With DFT (r2SCAN), we obtain for missing O atom near the interface of amorphous HfO₂ with amorphous InGaZnO₄ (site in the amorphous InGaZnO₄ film, 0.7 Å off interface 1, bonds to 1 hafnium, 1 indium and 1 zinc) (remark: one site in one model; shallow levels aren't counted; a nearby site is lower; a lower state of another sort isn't counted; a lower structure may be missing) a lowest-formation-energy charge state across the whole amorphous InGaZnO₄ band gap of 2 e. With CCSD(T)//ωB97X-D3(BJ), we obtain for the homogeneous gas reaction Al(CH₃)₂Cl + H → Al(CH₃)₂ + HCl (abstraction by H) an enthalpy change of the reaction at 298 K of 83.4 kJ mol⁻¹. With PBEsol on r2SCAN geometries, we obtain for Si migration by the vacancy mechanism in CoSi2 in Fm-3m (self-diffusion) (remark: not checked against measurements; an upper bound; activation energies built on it missed their lab check) an activation energy for migration in three dimensions of 1.77 eV. Calculations on the gas-phase reaction TaCp(CO)4 → TaCp(CO)3 + CO with r2SCAN-D4//PBE0-D3(BJ) (remark: not checked against measurements; a ground state's spin is unsure) yield a reaction enthalpy Δ_rH at T = 298 K of 230.8 kJ mol⁻¹. With DFT (r2SCAN), we obtain for a Zn atom (bonded to 4 O; 3.17 Å from the defect) (the lower in shift of 2 such) at an O vacancy holding two H (charge +2; as one H on metal and a hydroxyl; the missing O was bonded to 3 In and 1 Zn; nearest metals Zn at 1.9 Å, In at 2.2 Å, In at 2.2 Å, In at 2.7 Å and Zn at 3.3 Å) in amorphous In-Zn oxide (In:Zn = 1:1) (remark: not checked against measurements; a learned potential made the glass; the structure isn't a minimum in HSE06; without the cell's charged background, about 0.2 eV higher per unit of positive charge; with the core hole its sign may differ) an initial-state Zn 1s core-level shift (CLS) from the mean Zn binding energy in the defect-free film of -0.21 eV and a defect-induced initial-state shift in the Zn 1s binding energy of the same atom of 0.01 eV. Calculations on C-site F (F_C) in 4H-SiC in P6₃mc, #186 (cubic-like C lattice site (k), N↑ − N↓ = 1 at charge 0 and 0 at charge -1 (moments in μB), local-minimum but not lowest-energy structure at charge -1) with hybrid DFT (HSE06) yield a (0/−1) charge transition level above the VBM of 3.11 eV and a (0/−1) charge transition level below the CBM of 0.03 eV. With r2SCAN with a full core hole, we obtain for an O atom (neighbours Ga at 1.87 Å (which has 4 O), Ga at 1.87 Å (5 O), Ga at 1.90 Å (5 O)) in amorphous In-Ga-Zn-O (In:Ga:Zn = 2:2:1) (sample 2, generated by quenching, no defect introduced, smeared by 1 eV, energy axis anchored to the peak position measured for ZnO) (remark: not checked against measurements; a learned potential made the glass) an O K-edge absorption intensity at the top of peak 1 of 2 (as a cross section) of 1.45 Mb and an absolute height of the 2nd of 2 peaks in the oxygen K-edge absorption spectrum of 1.29 Mb. With HSE06 ΔSCF on r2SCAN+rVV10 geometries, we obtain for a C atom (in C9H24HfN3; bonded to 2 H, N and C; one of 3 alike) of the adsorbed product of the step O-H* + Hf(NEtMe)4 → O-Hf(NEtMe)3* + HNEtMe on surface-hydroxylated m-HfO₂(001) (7.6 OH_br/nm²) (adsorption density 0.95 nm⁻²) (remark: its lab check passed, but had no case like this; the product may have lower forms) a C 1s core ionization energy (relative to the vacuum level of the surface with no adsorbate, calibrated using one experimental peak) of 290.40 eV.